Calculated properties

At the LAK on r²SCAN geometries level, an H on metal at an O vacancy holding one H (charge +1) in a-InGaZnO4 (low density, 5.24 g/cc) (remark: such values missed their lab check, which had only other elements; a learned potential made the glass; some sites aren't minima in HSE06; some sites include a lasting rearrangement of the glass) shows an absolute ²H quadrupole coupling constant C_Q, averaged over 24 sites of 0.071 MHz, a lowest absolute value of C_Q(²H) across 24 sites of 0.046 MHz, an upper end of the range of ²H C_Q magnitudes at 24 sites of 0.097 MHz, a 1σ width of the distribution of ²H quadrupolar coupling (C_Q) magnitudes over 24 sites of 0.015 MHz, a size of the quadrupole coupling C_Q of ²H (mean over the 4 sites where it's bonded to 1 Ga) of 0.077 MHz and a size of the quadrupole coupling C_Q of ²H (mean over the 3 sites where it's bonded to 2 Ga) of 0.076 MHz.